DFT results

According to PET-MAD-S 1.6 (machine-learned potential), the (100) surface of TiV2N (P4/nmm) (6.0 Å film) has a surface energy per unit area of 2.98 J m-2.

At the HSE level, orthorhombic TaNb2W2Mo (0 1 0) (Amm2) (6.8 Å film) (remark: doubtful: it includes the strain energy of another functional's geometry) shows a surface energy per unit area of 3.15 J m-2.

At the HSE level, tetragonal GaAl4N2P3 (1 0 0) (I-4m2) (7.2 Å film) (remark: doubtful: it includes the strain energy of another functional's geometry) shows a surface energy per unit area of 0.85 J m-2.

At the r²SCAN+SOC level, hexagonal Sc3Ru2IrAl3 (10-10) (P-62m) (5.9 Å film) shows a surface energy per unit area of 1.78 J m-2.

According to MS-PBEl, hexagonal Li2ZnSi (0001) (P6_3/mmc) (12.2 Å film) (remark: doubtful: it includes the strain energy of another functional's geometry) has a surface energy per unit area of 0.38 J m-2.

According to HISS, orthorhombic ZrPdSb (0 0 1) (Pnma) (15.8 Å film) (remark: doubtful: it includes the strain energy of another functional's geometry) has a surface energy per unit area of 1.72 J m-2.

At the HISS level, the (001) surface of RuPS (P21/c) (5.4 Å film) (remark: doubtful: it includes the strain energy of another functional's geometry) shows a surface energy per unit area of 1.07 J m-2.

According to SevenNet-0 (machine-learned potential), tetragonal Na4UO5 (0 0 1) (I4/m) (6.9 Å film) has a surface energy per unit area of 0.42 J m-2.

At the GGA-PBEsol level, rhombohedral CaAu2Al (11-20) (R-3m) (8.9 Å film) shows a surface energy per unit area of 1.08 J m-2.

At the LDA level, rhombohedral GaAl4P2As3 (11-20) (R3m) (4.0 Å film) (remark: doubtful: it includes the strain energy of another functional's geometry) shows a surface energy per unit area of 0.77 J m-2.

At the GGA-PBEsol level, the (100) surface of Fe3PtNi2 (Cmmm) (3.6 Å film) shows a surface energy per unit area of 2.57 J m-2.

According to r²SCAN+rVV10, the (010) surface of Pb3Sn2Se5 (Immm) (9.1 Å film) has a surface energy per unit area of 0.39 J m-2.

According to HSE, trigonal CoNiCu2 (11-20) (P3m1) (5.0 Å film) (remark: doubtful: it includes the strain energy of another functional's geometry) has a surface energy per unit area of 1.58 J m-2.

According to HSE, the (001) surface of NbMoSi (Pnma) (16.1 Å film) (remark: doubtful: it includes the strain energy of another functional's geometry) has a surface energy per unit area of 2.67 J m-2.

At the PET-OMat-S (machine-learned potential) level, the (110) surface of RhPtNi2 (P4mm) (3.8 Å film) shows a surface energy per unit area of 2.11 J m-2.

According to r²SCAN, the (010) surface of Ag7Cu3 (Amm2) (7.9 Å film) has a surface energy per unit area of 1.09 J m-2.